When ScCoAl (space group Cmcm) is calculated with r2SCAN, the ΔE_f is -0.46 eV per atom.
We ran a learned potential, harmonic, on a structure that the potential relaxed and DFT didn't on Zr₂₃IrN₁₂ (zirconium iridium nitride) (space group Pmm2) and found that its lowest zone-center optical phonon frequency (MLIP, imaginary shown as negative) is 31 cm⁻¹, its maximum phonon frequency at Γ from a machine-learned interatomic potential (no NAC) is 566 cm⁻¹, its lowest cell-doubling zone-boundary phonon frequency (MLIP, imaginary modes shown as negative) is 28 cm⁻¹, its largest imaginary phonon frequency from a machine-learning potential (given as negative, 0 if none) is 0 cm⁻¹, its maximum phonon frequency (machine-learning potential) is 566 cm⁻¹ and its average vibrational frequency calculated with a machine-learned force field is 289 cm⁻¹.
We ran r2SCAN+U on Y7HgMn8Te8O48 (space group P1) (remark: the magnetic order is undecided) and found that its largest local moment is 3.35 Bohr magnetons, its magnetisation μ_0M is 0.01 T and its energy of the lowest non-ferromagnetic order relative to the ferromagnetic state is 0.0 meV per magnetic atom.
We ran an optimally tuned hybrid with spin-orbit coupling on Ruddlesden-Popper Ba₂ZrO₄ (space group I4/mmm) and found that its calculated energy band gap is 5.24 eV.
We ran HSE06 on ZnBeSi2N4 (space group I-4) and found that its calculated lowest direct bandgap is 4.97 eV, its theoretical density is 4.18 g/cm^3 and its ΔE vs. competing phases is 58 meV per atom.
We ran r2SCAN on FePt₂Cu intermetallic (space group P4/mmm) and found that its theoretical density is 15.46 g/cm^3, its ΔE vs. competing phases is 22 meV per atom, its E_coh is 5.27 eV per atom and its Fermi-level density of states is 0.29 per eV per atom. When FePt2Cu (P4/mmm) is measured, the density is 15.62 g/cm³ (tulameenite, calculated from X-ray cell).
When YAg16In7B8S32 (space group I-4) is calculated with HSE06, the calculated energy band gap is 2.20 eV.
When a (011) slab of CsDyCdSe₃ (cesium dysprosium cadmium selenide) (space group Cmcm) is calculated with r2SCAN+rVV10, the surface energy is 0.49 J m⁻².